At the r²SCAN+rVV10 level, the band of the N-H stretch of hydrogen-bonded NH2 bonded to Ga (3 modes per cell) on GaN(0001) covered by 3/4 ML NH2 + 1/4 ML NH3 at Ga atop sites (cell area 1.0 nm²) (remark: the slab has an unscreened polarization field) shows an average length of the bonds undergoing the stretching vibration of 1.025 Å, a Cartesian interatomic force constant along the bond of 36.9 eV/Å², a contribution of the assigned motion to the band of 75 % and a H···N hydrogen bond distance of 2.08 Å.
According to r²SCAN+rVV10, the band of the antisymmetric Si-C stretch of CH3 bonded to Si (mixed with the rock of CH3 bonded to Si; 2 modes per cell) at the reacting site after the step O-H* + SiMe3(NMe2) → O-SiMe3* + HNMe2 on α-Al2O3(0001) (hydroxylated, bridging OH: 15.3 nm⁻²) (cell area 1.4 nm²) (remark: the product may have lower forms) has an average length of the bonds undergoing the stretching vibration of 1.879 Å, a Cartesian interatomic force constant along the bond of 14.0 eV/Å² and a contribution of the assigned motion to the band of 43 %.
At the PBEsol level, the band of the Si-O stretch of O bonded to Hf and Si (mixed with the antisymmetric Hf-O stretch of O bonded to Hf and Si; the lower in wavenumber of 2 such; one mode per cell) at the reacting site after the step Hf-O-H* + SiCl4 → Hf-O-SiCl3* + HCl (earlier: HfCl4 binds at O-H and loses Cl as HCl, then H2O replaces the grafted group's Cl with OH, releasing HCl (three times)) on OH-terminated α-cristobalite SiO2(101) with 4.9 single Si-OH groups per nm² (cell area 1.6 nm²) (remark: the product may have lower forms) shows an average length of the bonds undergoing the stretching vibration of 1.612 Å.
According to r²SCAN+rVV10, the band of the Si-H stretch of SiH bonded to three Si (one mode per cell) at the reacting site after the step Si2H6(g) → Si2H5* + H* (at the two atoms of one dimer (bare Si and bare Si)) on clean Si(001)-2×1 (2.4 nm² cell) (remark: the product may have lower forms) has an average length of the bonds undergoing the stretching vibration of 1.493 Å and a Cartesian interatomic force constant along the bond of 16.0 eV/Å².
At the PBEsol level, the band of the O-H stretch of hydrogen-bonded OH bonded to two Hf (2 modes per cell) at the reacting site before the step O-H* + MoO2Cl2 → O-MoO2Cl* + HCl on hydroxylated monoclinic HfO2(-111), with 2.3 terminal OH and 2.3 bridging OH per nm² (1.3 nm² cell) shows an average length of the bonds undergoing the stretching vibration of 1.030 Å.
According to rev-vdW-DF2, the band of the Si-Cl stretch of Cl bonded to Si (mixed with the torsion of NH2 bonded to Si; skeletal bend at Si bonded to two C, Cl and N; one mode per cell) at the reacting site after the step N-H* + SiMe3Cl → N-SiMe2Cl* + CH4 on β-Si3N4(0001) surface terminated with 6.0 NH2 and 6.0 NH per nm² (cell area 1.5 nm²) (remark: the product may have lower forms) has an average length of the bonds undergoing the stretching vibration of 2.122 Å.
According to r²SCAN+rVV10, the band of the O-H stretch of weakly hydrogen-bonded OH bonded to Al (the lower in wavenumber of 2 such; 5 modes per cell) on AlN(0001) covered by 3/4 ML OH + 1/4 ML H2O at Al atop sites (cell area 1.0 nm²) (remark: the slab has an unscreened polarization field) has an average length of the bonds undergoing the stretching vibration of 0.967 Å and a H···O hydrogen bond distance of 2.33 Å.
According to r²SCAN+rVV10, the band of the Si-C stretch of CH3 bonded to Si (mixed with the rock of CH3 bonded to Ru and Si; one mode per cell) at the reacting site before the step Cl* + SiMe3* → SiMe3Cl (earlier: SiMe3Cl dissociates at its bond to Cl) on Ru(0001) (clean) (cell area 1.0 nm²) has an average length of the bonds undergoing the stretching vibration of 1.889 Å, a Cartesian interatomic force constant along the bond of 12.3 eV/Å² and a contribution of the assigned motion to the band of 57 %.
At the PBEsol level, the band of the Mo-Si stretch of Si bonded to two Ge, Mo and Si (mixed with the motion of the slab's own bonds; one mode per cell) at the reacting site after the step Si-H* + MoO2Cl2 → Si-MoO2Cl* + HCl on Si0.5Ge0.5(100)-(2×1) at 1 ML H coverage (one H on each dimer atom) (cell area 1.2 nm²) (remark: one random arrangement of the alloy; the product may have lower forms) shows an average length of the bonds undergoing the stretching vibration of 2.537 Å.
At the rev-vdW-DF2 level, the band of the O-H stretch of hydrogen-bonded OH2 bonded to Zr (3 modes per cell) on hydroxylated monoclinic ZrO2(-111), with 2.3 terminal OH, 2.3 bridging OH and 2.3 H2O per nm² (1.3 nm² cell) shows an average length of the bonds undergoing the stretching vibration of 1.022 Å.